Computed values

When a Ga atom (neighbours O at 1.81, 1.84 and 1.89 Å; H at 1.63 Å; nearest metal Ga at 2.99 Å; 1.63 Å from the defect) at an O vacancy holding one H (charge +1; as H on metal; the missing O was bonded to 1 In, 1 Ga and 1 Zn; nearest metals Ga at 1.7 Å, Zn at 2.0 Å, In at 2.3 Å, Ga at 2.8 Å and Ga at 3.3 Å) in amorphous InGaZnO4 of low density (5.53 g/cm³) is calculated with LAK ΔSCF on r²SCAN geometries (remark: not checked against measurements; a learned potential made the glass; includes a lasting rearrangement of the glass; without the cell's charged background, about 0.2 eV higher per unit of positive charge), the XPS chemical shift ΔE_b of the Ga 2p level relative to its mean in the defect-free film is 0.87 eV.